Calculated properties

Within band alignment in G0W0 (on r2SCAN's bands), the (001) surface of Bi2O2Se [I4/mmm] (remark: about 1.2 eV more on a face of like energy) is found to have a G0W0 conduction band offset relative to CdTe for the most stable surface of -0.50 eV.